According to r²SCAN+rVV10, Ge3SeS2 (space group P21/m) (at 600 K) has a median free path (heat carriers) of 4.2 nm, a median speed (heat carriers) of 1.7 km/s and a median lifetime (heat carriers) of 2.3 ps. At the DFT (r2SCAN) level, Sr<sub>6</sub>ScRu<sub>2</sub>O<sub>12</sub> (space group C2/m) shows a nearest neighbours (Ru–O) of 1.92 Å, a nearest neighbours (Sc–O) of 2.04 Å and a nearest neighbours (Sr–O) of 2.38 Å. At the DFT (r2SCAN) level, ZnTeO<sub>4</sub> (space group Pnc2) shows a refractive indices for light polarised (along a) of 2.086, a refractive indices for light polarised (along b) of 2.140 and a refractive indices for light polarised (along c) of 2.151. At the DFT (r2SCAN) level, CaTa2O6 (space group Pnma) shows a vibrational free energy (50 K) of 68 meV/atom, a vibrational free energy (100 K) of 67 meV/atom, a vibrational free energy (200 K) of 58 meV/atom, a vibrational free energy (298 K) of 42 meV/atom, a vibrational free energy (600 K) of -43 meV/atom and a vibrational free energy (1000 K) of -211 meV/atom. At the DFT (r2SCAN) level, copper aluminum ditelluride (space group I-42d) shows a band edge's slope at 300 K (conduction edge at a fixed lattice) of -0.33 meV/K, a band edge's zero point shift (conduction edge at a fixed lattice) of -31 meV and a band edge's shift at 300 K (conduction edge at a fixed lattice) of -109 meV. According to r²SCAN + spin-orbit coupling, holes in Ag<sub>8</sub>Te<sub>3</sub>Se (space group P1) (remark: The undoped crystal's own electrons and holes change the coefficient by 10 μV/K or more up to 10¹⁹ per cm³ at 600 K and up to 10²⁰ at 900 K, and the second set's often at heavier doping and lower temperature too. Those values, of which some even have their sign reversed, hang on the gap, and on giving electrons and holes the same relaxation time. r2SCAN usually makes a gap too narrow. HSE06 gives these bands a gap of 0.56 eV) has a Seebeck coefficient at 600 K (doping 1e+18 per cm³) of -91 μV/K, a Seebeck coefficient at 600 K (doping 1e+19 per cm³) of 304 μV/K, a Seebeck coefficient at 600 K (doping 1e+20 per cm³) of 242 μV/K and a Seebeck coefficient at 600 K (doping 1e+21 per cm³) of 72 μV/K. According to r²SCAN+rVV10, BiInSeS<sub>2</sub> (space group P2<sub>1</sub>/m) (300 K) has a lattice thermal conductivity (a) of 0.89 W/(m K), a lattice thermal conductivity (b) of 1.5 W/(m K) and a lattice thermal conductivity (c) of 1.0 W/(m K). At the DFT (r2SCAN) level, Sc<sub>2</sub>Ti<sub>2</sub>N<sub>3</sub> (space group C2/m) shows a superconducting gap of 0.025 meV, a gap spread of 190 %, a London penetration depth of 86 nm, a coherence length of 1800 nm, a Sommerfeld coefficient with phonon enhancement of 9.0 mJ/(K² mol of formula units) and a states of both spins at Fermi level of 0.41 per eV per atom.